First-principles data

iridium acetylacetonate Ir(acac)3 on iridium (211) precovered with aluminum at 4.4 atoms/nm², 1.82 nm² cell, acac: acetylacetonate
functional: r2SCAN+rVV10//rev-vdW-DF2
remark: the same calculation in rev-vdW-DF2 missed its lab check on clean surfaces
E_ad (negative = bound): -3.77 eV
adsorption energy relative to that on the clean surface (positive = destabilized): 0.22 eV

RuF5 adsorbed on Ru(0001) precovered with 11.8 H per nm², 1.02 nm² cell
functional: RPBE//rev-vdW-DF2
remark: the same calculation in rev-vdW-DF2 missed its lab check on clean surfaces
E_ad (negative = bound): -1.28 eV
adsorption energy relative to that on the clean surface (positive = destabilized): 1.54 eV

NH3 on Mo(321) with 6.3 preadsorbed Br atoms per nm², 1.11 nm² cell
functional: optB88-vdW//rev-vdW-DF2
remark: the same calculation in rev-vdW-DF2 missed its lab check on clean surfaces; the layer rearranges into a higher form than its reference, and a lower one may exist
E_ad (negative = bound): -1.09 eV
adsorption energy relative to that on the clean surface (positive = destabilized): 0.10 eV

SiH4/Mo3Si(110) (Si-terminated, Si precoverage 8.9 nm⁻²), 1.35 nm² cell
functional: RPBE//rev-vdW-DF2
remark: the same calculation in rev-vdW-DF2 missed its lab check on clean surfaces
E_ad (negative = bound): 0.13 eV